Within r²SCAN, the (001) Al₂NiCo surface (#4) (d_slab = 13.7 Å) is found to have a ⟨dNN⟩ of 2.367 Å, an extent of the slab's atomic coordinates along the surface normal of 12.87 Å and a shortest interatomic distance of 2.327 Å.
Within GGA-PBE, the (110) Ru₂NbTi surface (#225) (d_slab = 6.6 Å) is found to have a ⟨dNN⟩ of 2.647 Å, an extent of the slab's atomic coordinates along the surface normal of 4.518 Å and a shortest interatomic distance of 2.579 Å.
Within GGA-PBEsol, the (112̄0) gallium(III) nitride surface (#166) (d_slab = 6.3 Å) is found to have a ⟨dNN⟩ of 1.668 Å, an extent of the slab's atomic coordinates along the surface normal of 4.658 Å and a shortest interatomic distance of 1.407 Å.
the (100) NiCo₂Si₆ surface (#139) (d_slab = 3.8 Å) was studied in r²SCAN, where its ⟨dNN⟩ equals 2.270 Å, its extent of the slab's atomic coordinates along the surface normal equals 2.044 Å and its shortest interatomic distance equals 2.252 Å.
Within GGA-PBE, the (11-20) surface of NaYS2 (R-3m) (4.0 Å film) is found to have a ⟨dNN⟩ of 2.615 Å, an extent of the slab's atomic coordinates along the surface normal of 2.176 Å and a shortest interatomic distance of 2.566 Å.
The (110) surface of TiTaSi4 (C2/m) (10.2 Å film) was studied in GGA-PBEsol, where its ⟨dNN⟩ equals 2.478 Å, its extent of the slab's atomic coordinates along the surface normal equals 9.133 Å and its shortest interatomic distance equals 2.377 Å.
The (11-20) surface of PbSn2Se3 (P-3m1) (4.2 Å film) was studied in GGA-PBEsol, where its ⟨dNN⟩ equals 2.748 Å, its extent of the slab's atomic coordinates along the surface normal equals 2.143 Å and its shortest interatomic distance equals 2.731 Å.
Within GGA-PBEsol, the (110) surface of Sc2ZnPb (P4/mmm) (4.9 Å film) is found to have a ⟨dNN⟩ of 2.818 Å, an extent of the slab's atomic coordinates along the surface normal of 3.393 Å and a shortest interatomic distance of 2.759 Å.
Within PBE+D3(BJ), a sheet of SnHfS₄ (#12) (number of layers: 1) is found to have a ⟨dNN⟩ of 2.554 Å, a vertical distance between the top and bottom atoms of 2.944 Å, a cell parameter a of 3.631 Å and a cell parameter along the b axis of 6.365 Å.
Within GGA-PBEsol, the (001) ordered Mg₀.₆Zn₀.₄O surface (#71) (d_slab = 7.5 Å) is found to have a ⟨dNN⟩ of 2.048 Å, an extent of the slab's atomic coordinates along the surface normal of 5.991 Å and a shortest interatomic distance of 2.005 Å.
Within GGA-PBE, the (112̄0) w-indium(III) nitride surface (d_slab = 10.7 Å) is found to have a ⟨dNN⟩ of 2.140 Å, an extent of the slab's atomic coordinates along the surface normal of 9.035 Å and a shortest interatomic distance of 2.083 Å.
the (100) MoNbAs₄ surface (#12) (d_slab = 4.2 Å) was studied in GGA-PBE, where its ⟨dNN⟩ equals 2.637 Å, its extent of the slab's atomic coordinates along the surface normal equals 2.585 Å and its shortest interatomic distance equals 2.585 Å.
Within PBE+D3(BJ), a sheet of tolbachite (cupric chloride) (#12) (N = 2 layers) is found to have a ⟨dNN⟩ of 2.284 Å, a vertical distance between the top and bottom atoms of 8.524 Å and a mean interlayer d-spacing of 5.767 Å.
A sheet of ScLuO₂Br₂ (#99) (number of layers: 1) was studied in PBE+D3(BJ), where its ⟨dNN⟩ equals 2.436 Å, its vertical distance between the top and bottom atoms equals 5.491 Å and its cell parameter a equals 3.664 Å.
Within GGA-PBEsol, the (112̄0) TaTiC₂ surface (#166) (d_slab = 6.2 Å) is found to have a ⟨dNN⟩ of 2.059 Å, an extent of the slab's atomic coordinates along the surface normal of 4.760 Å and a shortest interatomic distance of 1.999 Å.
Within GGA-PBEsol, the (010) Ti₂N₂O surface (#36) (d_slab = 6.0 Å) is found to have a ⟨dNN⟩ of 1.795 Å, an extent of the slab's atomic coordinates along the surface normal of 5.804 Å and a shortest interatomic distance of 1.750 Å.
Within r²SCAN, the (112̄0) GaScMgO₄ surface (#160) (d_slab = 4.9 Å) is found to have a ⟨dNN⟩ of 1.934 Å, an extent of the slab's atomic coordinates along the surface normal of 3.491 Å and a shortest interatomic distance of 1.860 Å.
Within GGA-PBEsol, the (110) surface of fluorite-type CoSi2 (Fm-3m) (5.6 Å film) is found to have a ⟨dNN⟩ of 2.276 Å, an extent of the slab's atomic coordinates along the surface normal of 3.763 Å and a shortest interatomic distance of 2.263 Å.
Within LDA, the (010) WSiGe surface (#65) (d_slab = 11.9 Å) is found to have a ⟨dNN⟩ of 2.564 Å, an extent of the slab's atomic coordinates along the surface normal of 11.13 Å and a shortest interatomic distance of 2.403 Å.
Within rev-vdW-DF2, a sheet of Cr₂F₃Cl₃ (#146) (N = 2 layers) is found to have a ⟨dNN⟩ of 2.101 Å, a vertical distance between the top and bottom atoms of 7.564 Å and a mean interlayer d-spacing of 5.208 Å.
The (001) surface of CsAgCl2 (Cmcm) (5.8 Å film) was studied in GGA-PBE, where its ⟨dNN⟩ equals 2.789 Å, its extent of the slab's atomic coordinates along the surface normal equals 3.183 Å and its shortest interatomic distance equals 2.527 Å.
the (001) VTa₂C₃ surface (#71) (d_slab = 14.0 Å) was studied in GGA-PBE, where its ⟨dNN⟩ equals 2.143 Å, its extent of the slab's atomic coordinates along the surface normal equals 12.39 Å and its shortest interatomic distance equals 2.073 Å.
Within GGA-PBEsol, the (11-20) surface of BAlP2 (R3m) (7.0 Å film) is found to have a ⟨dNN⟩ of 2.040 Å, an extent of the slab's atomic coordinates along the surface normal of 6.204 Å and a shortest interatomic distance of 1.933 Å.
The (010) surface of AuAl (P21/m) (7.0 Å film) was studied in GGA-PBE, where its ⟨dNN⟩ equals 2.543 Å, its extent of the slab's atomic coordinates along the surface normal equals 5.007 Å and its shortest interatomic distance equals 2.519 Å.